Computed values

With r2SCAN meta-GGA, we obtain for Ag2La8Sn (C2/m) a calculated band gap with spin-orbit coupling of 0.00 eV.